Simulation summary

- rubidium germanium trichloride (space group R3c, no. 161): r2SCAN+rVV10 energy of formation -1.54 eV/atom
- PbCaS<sub>2</sub> (space group R-3m, no. 166): r2SCAN+rVV10 energy of formation -1.55 eV/atom
- YGe3 (space group Cmcm): r2SCAN+rVV10 energy of formation -0.32 eV/atom
- KBa3Bi4O12 (space group Im-3m): r2SCAN meta-GGA energy of formation -1.83 eV/atom
- Be<sub>7</sub>Rh<sub>4</sub> (space group P-6m2, no. 187): r2SCAN meta-GGA energy of formation -0.48 eV/atom
- LaRaTlF<sub>6</sub> (space group I4mm, no. 107): r2SCAN meta-GGA energy of formation -3.70 eV/atom
- bismuth trisulfide (space group P6<sub>3</sub>mc, no. 186): r2SCAN+D4 energy of formation -0.42 eV/atom; vs measured: Bi2S3 (bismuthinite, Pnma): formation enthalpy -143.1 kJ/mol
- WKSe<sub>2</sub> (space group P-1, no. 2): r2SCAN meta-GGA energy of formation -0.66 eV/atom